Relaxed structures from a DFT study of the reaction I* + H* → HI(g) (recombinative desorption) at an adatom and the nearest rest atom (Ge-I and Ge-H) on otherwise clean Si(111)-2×2 with adatoms

They can include metastable forms and reference structures, such as a clean host or a free molecule. Learned potentials proposed many of the starting structures, and made any amorphous part.

A slab (Ge2H13ISi97), relaxed in r2SCAN+rVV10 with the first 36 atoms held:
113
Lattice="13.3149 0 0 6.6575 11.5311 0 0 0 27.5" pbc="T T F"
H 0 0 6
H 6.657 0 6
H 3.329 1.922 6
H 9.986 1.922 6
H 6.658 3.844 6
H 13.315 3.844 6
H 3.329 5.766 6
H 9.986 5.766 6
H 6.657 7.687 6
H 13.315 7.687 6
H 9.986 9.609 6
H 16.644 9.609 6
Si 0 0 7.49
Si 6.657 0 7.49
Si 3.329 1.922 7.49
Si 9.986 1.922 7.49
Si 6.658 3.844 7.49
Si 13.315 3.844 7.49
Si 3.329 5.766 7.49
Si 9.986 5.766 7.49
Si 6.657 7.687 7.49
Si 13.315 7.687 7.49
Si 9.986 9.609 7.49
Si 16.644 9.609 7.49
Si 2.219 0 8.275
Si 8.877 0 8.275
Si 5.548 1.922 8.275
Si 12.205 1.922 8.275
Si 2.219 3.844 8.275
Si 8.877 3.844 8.275
Si 5.548 5.766 8.275
Si 12.205 5.766 8.275
Si 8.877 7.687 8.275
Si 15.534 7.687 8.275
Si 5.548 9.609 8.275
Si 12.205 9.609 8.275
Si 2.214 0.006 10.639
Si 5.546 1.922 10.586
Si 12.208 1.922 10.637
Si 8.876 3.849 10.637
Si 15.528 3.838 10.639
Si 5.555 5.767 10.639
Si 12.207 5.767 10.585
Si 8.874 7.683 10.638
Si 15.532 7.692 10.638
Si 5.549 9.607 10.586
Si 12.213 9.608 10.639
Si 15.533 11.526 10.637
Si 4.45 0.02 11.393
Si 7.737 1.922 11.389
Si 4.45 3.823 11.393
Si 11.113 3.872 11.394
Si 14.399 5.766 11.399
Si 4.451 7.709 11.398
Si 11.108 7.665 11.398
Si 7.742 9.609 11.398
Si 17.77 11.503 11.394
Si 14.42 1.922 11.457
Si 7.769 5.766 11.457
Si 14.427 9.609 11.457
Si 4.477 0.056 13.749
Si 7.712 1.922 13.734
Si 4.477 3.787 13.748
Si 11.13 3.904 13.738
Si 17.787 11.471 13.739
Si 14.404 1.922 13.833
Si 7.777 5.777 13.833
Si 14.343 5.76 13.754
Si 11.132 7.614 13.753
Si 17.789 7.76 13.753
Si 7.685 9.616 13.754
Si 14.434 9.599 13.833
Si 9.994 1.922 14.194
Si 16.64 5.771 14.179
Si 9.982 9.602 14.179
Si 3.31 1.922 14.619
Si 6.673 3.853 14.63
Si 13.33 11.522 14.631
Si 13.308 0.007 14.672
Si 13.308 3.837 14.672
Si 9.983 5.758 14.67
Si 6.659 7.684 14.661
Si 13.317 7.691 14.661
Si 16.641 9.618 14.671
Si 9.99 1.925 16.436
Si 16.629 5.782 16.454
Si 9.973 9.602 16.455
Si 3.316 1.924 17.012
Si 6.688 3.858 17.026
Si 13.347 11.519 17.027
Si 13.209 3.952 17.079
Si 10.128 5.757 17.077
Si 13.239 7.542 17.067
Si 6.583 7.836 17.066
Si 16.785 9.623 17.077
Si 19.865 11.426 17.079
Si 9.003 0.141 17.632
Si 12.035 1.923 17.624
Si 9.002 3.707 17.632
Si 15.549 3.976 17.59
Si 5.422 5.804 17.588
Si 15.585 7.608 17.579
Si 8.928 7.771 17.579
Si 12.079 9.573 17.588
Si 8.89 11.404 17.591
Ge 5.553 1.923 17.795
Si 12.199 5.762 18.188
Si 18.856 9.615 18.189
Si 16.634 5.782 18.864
Si 9.975 9.595 18.865
Ge 9.996 1.924 19.163
H 5.538 1.923 19.331
I 9.945 1.925 21.728
